Simulation summary

HfO2: monoclinic HfO2 with 1 C, 1 N and 1 H added, and 1 O removed, structure bf05fa | PBEsol | energy relative to the starting structure -7.11 eV
Si: the Si(001) surface with 1 Hf, 1 N and 1 H added, and 1 Si removed, structure 313e13 | DFT-r2SCAN | energy relative to the starting structure -1.29 eV